Simulation summary

inward transport of hydrogen atoms at the (111)-oriented rhodium surface, H at 1.8 at./nm², from its strongest binding site on the surface to its strongest within 2.15 Å below it / BEEF-vdW on rescaled rev-vdW-DF2 geometries / overall classical barrier height (ZPE excluded) 0.72 eV
silicon-doped HfO2, antipolar orthorhombic phase (Pbca), dopant concentration 6.25% of cation sites, epitaxially strained to the (111) plane of the polar phase at -3% biaxial strain, in its own lowest-energy orientation, single Hf30Si2O64 SQS / DFT-LDA (remark: not checked against measurements; the monoclinic phase is strongly distorted) / ΔE relative to the m-phase film 32.1 meV per formula unit
monoclinic HfO2, sodium at the hafnium position (Na_Hf), q = -3 / HSE06 hybrid DFT / minimum principal value of the onsite force-constant tensor Φ_ii of the sodium atom 5.3 eV/Å² / middle eigenvalue of the on-site force-constant matrix of Na 7.0 eV/Å² / Na self-force constant along the stiffest principal axis 7.7 eV/Å²
gaseous ZrMeF2⁻, singlet, anion of: difluoro(methyl)zirconium / ωB97X-D3(BJ) / Hirshfeld charge on Zr 0.07 e / Hirshfeld charge on the CH₃ ligand -0.38 e / net charge on each F atom from Hirshfeld population analysis -0.35 e
normal-density SiO2 continuous random network generated by bond switching, reaction Si-O + NH3 → Si-NH2 + H-O of one molecule with one Si-O bond, average of 3 typical bonds / PBE0-D3(BJ) on r²SCAN+rVV10 geometries (remark: the same calculation in r2SCAN+rVV10 missed its lab check on reaction energies; the glass is a bond-switching model; at some sites the attacked bond doesn't fully break) / reaction energy ΔE referenced to the isolated molecule and the bare glass, negative if favorable 1.19 eV
Si0.5Ge0.5(100) passivated with OH on the Si end and H on the Ge end of every dimer, switching sides from one dimer to the next in the row, O atom (in OH; bonded to H, and to Si of the surface) of reacted H2O2 (split into O (on Si), OH (on Si) and H2O (with OH from the slab, with no bond to the surface)), adsorbed at a surface density of 0.82 × 10¹⁴ per cm² / HSE06 ΔSCF on r²SCAN+rVV10 geometries (remark: one random arrangement of the alloy; other products may be lower) / BE(O 1s) relative to E_vac of the surface prior to adsorption (single-line experimental calibration) 536.58 eV
amorphous Ga-Zn-O with Ga:Zn = 2:1, Ga atom (neighbours O at 1.83, 1.85 and 1.89 Å; H at 1.57 Å; nearest metal Ga at 3.00 Å; 1.57 Å from the defect) at an O vacancy holding one H (charge +1; as H on metal; the missing O was bonded to 2 Ga and 2 Zn; nearest metals Ga at 1.8 Å, Zn at 2.1 Å, Ga at 2.4 Å, Zn at 2.6 Å and Ga at 3.4 Å) / LAK on r²SCAN geometries (remark: such values missed their lab check; a learned potential made the glass; the sign means little, as η is near 1) / ⁷¹Ga quadrupolar coupling constant C_Q -21.0 MHz / quadrupolar asymmetry parameter η_Q 0.97
Sn4NiLu in Cmmm, #65, r2SCAN cell and atomic positions, with b > c > a / HSE06 + Boltzmann transport with a constant relaxation time (remark: the same calculation in r2SCAN missed its lab check on Hall coefficients for a constant mean free path; a component's sign depends on the scattering that is assumed; so anisotropic that a polycrystal's value can lie far from the mean) / normal Hall coefficient at 295 K (low field along a, negative for n-type conduction) 8.41 ×10⁻¹⁰ m³/C / ordinary R_H at 295 K (H ∥ b, low-field limit, negative if electron-like) -0.689 ×10⁻¹⁰ m³/C / low-field ordinary Hall coefficient R_H at 295 K for B ∥ c 8.36 ×10⁻¹⁰ m³/C / direction-averaged ordinary low-field Hall coefficient R_H at 295 K (negative for electrons) 5.36 ×10⁻¹⁰ m³/C
niobium- and nitrogen-doped tetragonal Hf0.5Zr0.5O2 (space group P42/nmc) with Nb on 6.25% of the cation sites and N on 3.12% of the anion sites, no applied stress, one SQS realization with cell contents Hf15Zr15Nb2O62N2 / r²SCAN+rVV10 / effective coordination number of Nb 4.4 / average bond distance of Nb to its bonded neighbors 1.946 Å / effective coordination number of Hf 6.5 / average bond distance of Hf to its bonded neighbors 2.134 Å / effective coordination number of Zr 6.7 / average bond distance of Zr to its bonded neighbors 2.154 Å
amorphous InGaZnO4 (cooled at 270 K/ps), O atom (bonded to 1 In, 1 Ga and 2 Zn; to 1 In, 1 Ga and 1 Zn without the defect; 3.12 Å from the defect) at an O vacancy holding one H (charge -1; as H on metal; the missing O was bonded to 2 In and 2 Zn; nearest metals Zn at 1.9 Å, In at 2.0 Å, In at 2.5 Å, Zn at 2.8 Å and In at 3.5 Å) / r2SCAN meta-GGA (remark: such values missed their lab check; a learned potential made the glass; metals trap two of the electrons, and in HSE06 such forms are almost never as stable as charge +1; includes a lasting rearrangement of the glass) / ¹⁷O quadrupolar coupling constant C_Q 2.73 MHz / quadrupolar asymmetry parameter η_Q 0.51
CHF3 adsorbed on H-terminated 4H-SiC(0001), with one H on each top Si atom, non-dissociative adsorption, θ = 1.02 nm⁻² / r²SCAN+rVV10 / E_def,surf 0.00 eV / deformation energy of the adsorbate 0.00 eV / adsorbate-surface interaction energy E_int at the adsorbed geometry -0.14 eV / nonlocal dispersion contribution to the adsorption energy -0.11 eV / ΔZPE_ads 0.01 eV / top harmonic vibrational wavenumber of the adsorbate 3095 1/cm
Ga2O3 (amorphous), O atom (bonded to 3 Ga at 1.83 to 1.96 Å), pristine, quenched model 3 / r2SCAN meta-GGA (remark: such values missed their lab check; a learned potential made the glass) / ¹⁷O quadrupolar coupling constant C_Q 5.70 MHz / quadrupolar asymmetry parameter η_Q 0.47
clean (0001) facet of Ru, reaction Ru(EtCp)2 → C14H17Ru* + H* (by C-H scission; Ru(EtCp)2 = bis(ethylcyclopentadienyl)ruthenium) at a full inhibitor layer of bis(dimethylamino)dimethylsilane (bound by SiMe2(NMe2)2 → SiC6H17N2* + ½ H2; 1.9 per nm²), less one molecule per cell,, 1.57 nm² periodic slab model / r²SCAN+rVV10 (remark: an unconfirmed saddle) / reacting C-H distance at the transition state 1.43 Å / reacting H-Ru distance at the transition state 1.72 Å / reacting C-Ru distance at the transition state 2.21 Å
Be_B in free-standing monolayer h-BN / HSE06 hybrid DFT (remark: such values missed their lab check) / (0/-1) level relative to the valence band maximum 1.28 eV / (0/-1) charge transition level relative to the vacuum level -5.29 eV
O-site N in amorphous Ga-Zn mixed oxide ([Ga]:[Zn] = 1:5), where the host O had one 1.87 Å bond to Ga and three bonds to Zn of 2.02, 2.03 and 2.12 Å / HSE06 hybrid DFT (remark: a learned potential made the glass; not checked against measurements, and a related check on crystals missed; the RPA puts such levels lower in energy; one site in one model) / (+1/-1) level's depth below the conduction band minimum 1.20 eV
clean RuAl(110), surface Al atom (bonded to 6 Ru and 4 Al, and to Ta of the adsorbate; level with the adsorbate-free surface's top heavy atom; one of 2 alike) beside reacted TaCl5 (split into Cl4Ta (on Al and Ru) and Cl (on Al and Ru)), adsorbed at a surface density of 1.00 × 10¹⁴ per cm² / RPBE ΔSCF on r²SCAN+rVV10 geometries (remark: its lab check passed, but had no case like this; its calibration, in a metal, may not carry over; other products may be lower) / binding energy E_b of the aluminum 2p3/2 level with respect to the Fermi energy after calibration to one experimental line 71.99 eV
amorphous Al2O3 film surface with an areal OH density of 7.2/nm², hexafluoroacetylacetone (enol) adsorbed, 1.11 nm² periodic slab model / r²SCAN+rVV10 (remark: one patch of a glass that a learned potential made; the slab has a lower form) / dipole moment change per cell upon adsorption (positive end outward = positive) -0.03 e Å / zero-point energy correction to the adsorption energy 0.01 eV / entropy change on adsorption (harmonic approximation, 250 °C, 1 bar) -212 J/(mol K)
aqueous [ReO3F(OH)]⁻ ion, distorted trigonal bipyramidal, singlet / ωB97M-V/SMD//B3LYP-D4 with no outer waters / orbital energy of the HOMO -10.888 eV / lowest virtual orbital energy ε_L (possibly a diffuse state) -0.140 eV / implicit-solvent free energy of solvation -245.5 kJ/mol / total dipole moment (COM origin) 1.77 D
doubly charged S2O3 anion in the aqueous phase, singlet; ligand, in any protonation state: thiosulfate / B3LYP-D4/C-PCM with no outer waters / highest normal-mode frequency (harmonic) 1047 1/cm
gaseous Co(acac), name: (acetylacetonato)cobalt / PBE0-D3(BJ)//ωB97X-D3(BJ) (remark: not checked against measurements) / IE_v 6.62 eV / AIE 6.45 eV / EA_vert 0.38 eV / electron affinity E(optimized neutral) − E(optimized anion) 0.46 eV
interstitial N at the Σ3 (111)[1-10] symmetric tilt grain boundary in bcc Mo, one N atom per 0.17 nm² of boundary, pulled along its normal at 0 K with the lateral lattice held, 30-site bicrystal 4.5 Å across at its narrowest with boundaries 14 Å apart, strain counted from the clean bicrystal's length / r2SCAN meta-GGA (remark: not fully relaxed) / centre-to-nearest-nucleus radius of the biggest void at 21% elongation 2.6 Å / largest lateral slip between neighbouring atoms (at 21% strain) 1.6 Å
W in Im-3m, #229, under (112)[-1-11] shear, all other stress components relaxed / DFT (PBEsol) / shear stress (true) at 19.2% applied shear strain 18.1 GPa / shear stress (true) at 21% applied shear strain 17.4 GPa
PtI dissociation step (PtI* → Pt* + I*) on PtSi(011) with Si termination in the b < a < c setting / harmonic transition-state theory on rev-vdW-DF2 (remark: this method missed its lab check on barriers) / base-10 logarithm of the forward reaction rate constant in s⁻¹ at 200 °C 9.9 / base-10 logarithm of the forward reaction rate constant in s⁻¹ at 300 °C 10.3 / base-10 logarithm of the forward reaction rate constant in s⁻¹ at 400 °C 10.6 / 300 °C reverse rate constant per site at unit coverages, log10(k/s⁻¹) 11.8
SiMe4 adsorbed on a free monolayer of MoS2, with one top S in 16 missing, non-dissociative adsorption, θ = 0.72 nm⁻² / r²SCAN+rVV10 (remark: not checked against measurements) / ΔE_ads (negative means binding) -0.40 eV
Ga3RuY in Pm-3m, #221, cell and coordinates from the r²SCAN meta-GGA / r²SCAN + Boltzmann transport with a constant relaxation time (remark: this method missed its lab check on Hall coefficients for a constant mean free path; the mean Hall coefficient's sign depends on the scattering that is assumed) / initial slope dρ_H/dB of the ordinary Hall resistivity at 295 K (negative if electron-like) -1.30 ×10⁻¹⁰ m³/C
the gas-phase reaction AlCl3(thf) → AlCl3 + THF, thf: tetrahydrofuran / ωB97M-V//PBE0-D3(BJ) (remark: this method missed its lab check) / ΔH_diss(298 K) of the bond 155.3 kJ/mol / ΔG_r at 298 K and 1 bar 107 kJ/mol / ΔG_r at 500 K and 1 bar 73 kJ/mol / ΔG_r at 700 K and 1 bar 39 kJ/mol
gas-phase dissociative electron attachment e⁻ + MgCl(OSiMe3) → Mg(OSiMe3) + Cl⁻ / r²SCAN-D4//ωB97X-D3(BJ) (remark: not checked against measurements) / 0 K thermochemical limit for the reaction 1.15 eV
gaseous PtOBr, name: bromooxoplatinum / binary-encounter-Bethe (BEB) theory on Hartree-Fock orbitals with an ωB97M-V threshold (remark: not checked against measurements; its ionization threshold is unsure; Hartree-Fock's electronic state may differ from DFT's; a ground state's spin is unsure; spin-contaminated) / peak total electron-impact ionisation cross-section 10.1 Å² / energy of the electron-impact ionisation cross-section maximum 76 eV
the gas-phase reaction MoCl5(NHMe) → MoCl5 + NHMe / a collision-limit estimate on ωB97M-V//PBE0-D3(BJ) (remark: not checked against measurements; unsure, as CCSD(T) disagrees) / log10 of the upper limit to the high-pressure-limit rate constant (s⁻¹) at 200 °C 5.8 / log10 of the upper limit to the high-pressure-limit rate constant (s⁻¹) at 300 °C 8.1 / log10 of the upper limit to the high-pressure-limit rate constant (s⁻¹) at 400 °C 9.7
gas-phase ion-pair dissociation e⁻ + TiCl3I → TiCl2I⁺ + Cl⁻ + e⁻ / r²SCAN-D4//ωB97X-D3(BJ) (remark: not checked against measurements) / 0 K thermochemical limit for the reaction 8.99 eV
Si(100)-(2×1) passivated with one F per dimer atom (two per dimer), etch step (*Si)2SiF2 → the surface without it + SiF2(g) (SiF2 leaving; once the site has reacted with 1 F2), in-plane supercell area: 1.18 nm2 / r²SCAN+rVV10 (remark: the saddle may be that of another motion) / Si-Si distance at the transition state (a bond that the reaction breaks, shorter of two) 3.98 Å / Si-Si distance at the transition state (a bond that the reaction breaks, longer of two) 4.27 Å / lower bound on the barrier's imaginary frequency along the reaction coordinate at the transition state 53 1/cm
gaseous 3-hexyne, C atom (bonded to 3 H and C; one of 2 alike), isolated molecular species / r²SCAN+rVV10 / r(C-H) 1.09 Å / carbon–carbon bond length 1.53 Å